DFT results

BaGdCuSe3 (Cmcm)
functional: r2SCAN+rVV10
maximum phonon wavenumber: 212 1/cm
highest zone-center longitudinal optical phonon frequency: 212 1/cm
DOS-weighted average phonon frequency ωav: 121 1/cm
TD derived from the average phonon frequency: 232 K
largest gap in the vibrational density of states (VDOS): 0 1/cm
zero-point vibrational energy (ZPVE): 22.4 meV atom⁻¹